Crystal & Space group & System & Theory & Result \\
\hline
Mn5Co3Ni6 & Cm & - & PET-OMat-S (machine-learned potential) & volume 10.8 Å³ per atom \\
MnAlB & Cmmm & on the lattice of MnGaB & PBEsol & density of states within about 0.2 eV of the Fermi level 0.494 states/eV per atom \\